First-principles data

Task: estimate the DFT (PBEsol) result for Ga3PAsSb in P3m1.
Answer: bulk elastic modulus 65 GPa

Q: What does DFT (PBE) give for Li2MgHg in P4/mmm?
A: The bulk elastic modulus is 30 GPa.

Task: estimate the DFT (PBE) result for ordered Mg0.5Zn0.5Rh2O4 in F-43m, cubic.
Answer: bulk elastic modulus 172 GPa

Task: estimate the rigid-ion Morse (force field) result for Sc2ZnO4 in Fd-3m.
Answer: bulk elastic modulus 168 GPa

Task: estimate the PET-MAD-S 1.6 (machine-learned potential) result for CIn2Te in R3m, rhombohedral.
Answer: bulk elastic modulus 56 GPa

Q: What does PET-OMat-S (machine-learned potential) give for As12FeIr2LaMn in P-1, triclinic?
A: The bulk elastic modulus is 121 GPa.

Q: What does PET-MAD-S 1.6 (machine-learned potential) give for BNb2P in P63/mmc, hexagonal?
A: The bulk elastic modulus is 192 GPa.

Q: What does GFN1-xTB (tight binding) give for CGe7 in P-43m, cubic?
A: The bulk elastic modulus is 84 GPa.

Q: What does DFT (PBEsol) give for intermetallic Pd2AgSn2 in P3m1, trigonal?
A: The bulk elastic modulus is 118 GPa.

Task: estimate the MACE-MPA-0 (machine-learned potential) result for AsCu5O10Sb in P1, triclinic.
Answer: bulk elastic modulus 51 GPa

Q: What does DFT (PBE) give for Au3NbS2Se2 in Cmm2, orthorhombic?
A: The bulk elastic modulus is 33 GPa.

Q: What does PET-OMat-S (machine-learned potential) give for FeNiTe2 (iron nickel telluride) in P-3m1, trigonal?
A: The bulk elastic modulus is 118 GPa.

Task: estimate the DFT-LDA result for ScGaAl2O6 (scandium gallium aluminum oxide) in R3, rhombohedral.
Answer: bulk elastic modulus 230 GPa

Q: What does SevenNet-0 (machine-learned potential) give for Li8H6O6BrCl in Pm?
A: The bulk elastic modulus is 18 GPa.

Q: What does DFT (PBEsol) give for galena (PbS)?
A: The bulk elastic modulus is 59 GPa.
As measured, it has a bulk modulus of 59.3 GPa (galena, single crystal, 298 K, from single-crystal elastic constants).

Q: What does Stillinger-Weber (force field) give for ordered Cd0.2Hg0.2Zn0.6S in R3m, rhombohedral?
A: The bulk elastic modulus is 84 GPa.

Task: estimate the PBE+D3(BJ) result for Cl2I2MnPb in P2/m, monoclinic.
Answer: bulk elastic modulus 18 GPa

Q: What does MACE-MPA-0 (machine-learned potential) give for As4GaIn5P2 in Pm, monoclinic?
A: The bulk elastic modulus is 57 GPa.

Task: estimate the MACE-MPA-0 (machine-learned potential) result for Y2Re4SiGeC2 in Amm2.
Answer: bulk elastic modulus 176 GPa

Task: estimate the SevenNet-l3i5 (machine-learned potential) result for intermetallic Ta3Nb3Fe7 in R3m, rhombohedral.
Answer: bulk elastic modulus 197 GPa

Q: What does PET-MAD-S 1.6 (machine-learned potential) give for intermetallic Th3Sc in Pm-3m, cubic?
A: The bulk elastic modulus is 61 GPa.

Task: estimate the PET-OMat-S (machine-learned potential) result for intermetallic TiMo2WFe8 in P3m1, trigonal.
Answer: bulk elastic modulus 167 GPa

Task: estimate the PET-MAD-S 1.6 (machine-learned potential) result for ordered Al0.5In0.25Ga0.25As0.5Sb0.5 in Pmm2, orthorhombic.
Answer: bulk elastic modulus 55 GPa

Task: estimate the PET-MAD-S 1.6 (machine-learned potential) result for ordered HgSe0.75S0.25 in P-43m, cubic.
Answer: bulk elastic modulus 48 GPa